DFT results

Formula & System & Functional & Average Rh–F bond length [Å] & Closest approach of fluorine atoms in different molecules [Å] & Shortest intermolecular Rh···F distance [Å] \\
\hline
crystalline RhF$_{6}$ & molecular crystal, space group Pnma, 4 formula units per primitive cell, hypothetical packing copied from the Ir analogue & rev-vdW-DF2 & 1.852 & 2.93 & 3.61 \\